r2SCAN+SOC run on TiNb2 intermetallic in I4/mmm finished: DOS near E_F (about ±0.4 eV) = 1.527 states/eV per atom
r2SCAN-L run on NbRu2Al intermetallic in Fm-3m, Ge at the Al position, 1 in 8 finished: DOS near E_F (about ±0.4 eV) = 0.332 states/eV per atom
GAM run on strontium scandium iron oxide (Sr3ScFe2O9) in P-3m1 finished: DOS near E_F (about ±0.4 eV) = 0.273 states/eV per atom, spin polarisation in the vicinity of the Fermi level = 17.28 %, largest single-site spin moment (m_max) = 3.004 Bohr magnetons
DFT-r2SCAN run on CuAl3 intermetallic in P-3m1, Si at the Al position (site 3 of 7), 2.08% Si finished: DOS near E_F (about ±0.4 eV) = 0.334 states/eV per atom